- a-InGaZnO4 (cooling rate 270 K/ps), O atom (bonded to 3 In and 1 Zn; to 2 In and 2 Zn without the defect; 2.83 Å from the defect) at an O vacancy holding one H (charge -1; as H on metal; the missing O was bonded to 2 In and 1 Zn; nearest metals In at 1.9 Å, In at 2.0 Å, In at 2.6 Å, Ga at 3.2 Å and Ga at 3.3 Å): DFT (r2SCAN) (remark: such values missed their lab check; a learned potential made the glass; metals trap two of the electrons, and in HSE06 such forms are almost never as stable as charge +1; includes a lasting rearrangement of the glass) C_Q(¹⁷O) 3.84 MHz, asymmetry parameter η of the electric field gradient tensor 0.44